Simulation summary

At the r2SCAN meta-GGA level, Sr2AmVO6 (Fm-3m, No. 225) shows an average volume of strontium atoms by Bader partitioning of 17.3 Å3, an average volume of americium atoms by Bader partitioning of 15.2 Å3, an average volume of vanadium atoms by Bader partitioning of 6.3 Å3 and an average volume of oxygen atoms by Bader partitioning of 13.6 Å3.